| Crystal | Symmetry | Functional | Nearest-neighbour Sb–O distance [Å] | Nearest-neighbour Ir–O distance [Å] | Nearest-neighbour La–O distance [Å] |
|---|---|---|---|---|---|
| LaIrSbO6 | P312 | r2SCAN meta-GGA | 2.00 | 2.01 | 2.45 |